With rev-vdW-DF2, we obtain for the band of the Hf-Cl stretch of Cl bonded to Hf (mixed with the motion of the slab's own bonds; 3 modes per cell) at the reacting site after the step Al-O-H* + HfCl4 → Al-O-HfCl3* + HCl (earlier: AlMe3 monomer binds at O-H and loses Me as CH4, then H2O replaces the grafted group's Me with OH, releasing CH4 (twice)) on α-cristobalite SiO2(101) with 4.9 single silanols per nm² (1.6 nm² cell) (remark: such values missed their lab check in r2SCAN+rVV10; the product may have lower forms; less sure, as it couples to atoms that were held) an intensity-weighted band center in the harmonic approximation of 352 1/cm.
Calculations on the band of the Hf-O stretch of O bonded to Hf and two Ru (one mode per cell) at the reacting site after the step HfCl4 → HfCl3* + Cl* on Ru(0001), with a quarter layer of O in hcp hollows (2×2) (1.0 nm² cell) with r²SCAN+rVV10 (remark: such values missed their lab check in r2SCAN+rVV10; the product may have lower forms) yield an ω<sub>harm</sub> of 590 1/cm.
Calculations on the band of the Si-H stretch of SiH bonded to three Si (2 modes per cell) beside the reacting site before the step PH3(g) → PH2* + H* (at two bonded surface atoms (bare Ge and bare Ge)) on otherwise H-terminated Si(110) (1.3 nm² surface cell) with r²SCAN+rVV10 yield an intensity-weighted band center in the harmonic approximation of 2141 1/cm, an anharmonic wavenumber estimated from a Morse potential of 2061 1/cm and a harmonic wavenumber with deuterium substituted for hydrogen of 1540 1/cm.
Calculations on the band of the Ga-O stretch of OH bonded to Ga (one mode per cell) at the reacting site before the step O-Si(SiCl3)Cl2* + H2O → O-Si(SiCl3)Cl(OH)* + HCl (earlier: Si2Cl6 binds at O-H and loses Cl as HCl; SiCl3 = trichlorosilyl) on amorphous InGaZnO<sub>4</sub> with a surface OH density of 6.9 nm⁻² (1.2 nm² surface cell) with rev-vdW-DF2 (remark: such values missed their lab check in r2SCAN+rVV10; one small patch, and a learned potential made the glass) yield an ω<sub>harm</sub> of 597 1/cm.
With r²SCAN+rVV10, we obtain for the band of the antisymmetric Hf-O stretch of O bonded to three Hf (mixed with the skeletal bend at Hf bonded to three Cl and three O; the lower in wavenumber of 2 such; one mode per cell) at the reacting site before the step O-H* + O-HfCl3* → (O)2HfCl2* + HCl (earlier: HfCl4 binds at O-H and loses Cl as HCl; one surface proton had also moved) on HfO<sub>2</sub>(001) (monoclinic, hydroxylated, 7.6 bridging OH/nm²) (1.1 nm² surface cell) (remark: such values missed their lab check in r2SCAN+rVV10; less sure, as it couples to atoms that were held) an ω<sub>harm</sub> of 597 1/cm.
With r²SCAN+rVV10, we obtain for the band of the antisymmetric C-H stretch of CH3 bonded to N (the highest in wavenumber of 3 such; 2 modes per cell) at the reacting site after the step Ti(NMe2)4 → Ti(NMe2)3* + NMe2* on bare Ir(111) surface (1.0 nm² surface cell) (remark: such values missed their lab check in r2SCAN+rVV10; the product may have lower forms) an intensity-weighted band center in the harmonic approximation of 3132 1/cm, an anharmonic wavenumber estimated from a Morse potential of 2997 1/cm and a harmonic wavenumber with deuterium substituted for hydrogen of 2314 1/cm.
Calculations on the F<sub>O</sub>-Al<sub>La</sub> complex in hexagonal La<sub>2</sub>O<sub>3</sub> (charge +1, at a 6-fold site of O, Cs symmetry, local vibrational mode: the highest of 4, mainly a stretch of O-Al) with HSE06 at r²SCAN's lattice (remark: its lab check passed, but had no case like this) yield a harmonic vibrational frequency (70-site supercell, single k-point) of 676 1/cm.
Calculations on the band of the antisymmetric Si-N stretch of NH2 bonded to two Si (mixed with the bend of NH bonded to two Si; 2 modes per cell) at the reacting site after the step N-MoF5* + NH3 → N-MoF4(NH2)* + HF (earlier: MoF6 binds at N-H and loses F as HF; one surface proton had also moved) on β-Si<sub>3</sub>N<sub>4</sub>(0001) surface terminated with 6.0 NH<sub>2</sub> and 6.0 NH per nm² (1.5 nm² surface cell) with r²SCAN+rVV10 (remark: such values missed their lab check in r2SCAN+rVV10; the product may have lower forms; less sure, as it couples to atoms that were held) yield an intensity-weighted band center in the harmonic approximation of 735 1/cm and a harmonic wavenumber with deuterium substituted for hydrogen of 629 1/cm.
With rev-vdW-DF2, we obtain for the band of the C-H stretch of CH2 bonded to C and N (the higher in wavenumber of 2 such; one mode per cell) at the reacting site after the step Ge-H* + Hf(NEtMe)4 → Ge-NEtMe* + HfH(NEtMe)3 on H-passivated Ge(100)-2×1 surface made up of H–Ge–Ge–H dimers (1.3 nm² surface cell) (remark: the product may have lower forms) an ω<sub>harm</sub> of 2907 1/cm.
Calculations on the band of the rock of CH3 bonded to N (the 2nd highest in wavenumber of 4 such; one mode per cell) at the reacting site after the step SiMe2(NMe2)2 → SiMe2(NMe2)* + NMe2* on bare α-Al2O3(0001) (1.4 nm² cell) with PBEsol (remark: such values missed their lab check in r2SCAN+rVV10; other bonds also changed, which the equation doesn't show; the product may have lower forms) yield an ω<sub>harm</sub> of 1194 1/cm.
With HSE06 at r²SCAN's lattice, we obtain for the Sc<sub>Ga</sub>-Li<sub>Ga</sub> complex in GaN (charge -2, Cs symmetry, local vibrational mode: the highest of 9, mostly of atoms other than the defect's Li) (remark: may lie within the host's longitudinal optical band) a harmonic vibrational wavenumber of 768 1/cm.